compound, case, method, result
rock-salt magnesium oxide, "point defect Ge_Mg, neutral", HSE, interatomic separation r(Ge-O) for the 6 O atoms closest to Ge 2.21 Å; Ge–O bond-stretching force constant (6 nearest O neighbours) 0.8 eV/Å²
β-gallium oxide, "point defect Ge_Ga, tetrahedral Ga site, charge +1", GGA-PBEsol, interatomic separation r(Ge-O) for the 3 O atoms closest to Ge 1.79 Å; Ge–O bond-stretching force constant (3 nearest O neighbours) 18.5 eV/Å²; interatomic distance r(Ge–O) to the 4th closest O atom 1.81 Å; bond-stretching force constant k between Ge and its 4th closest O atom 16.0 eV/Å²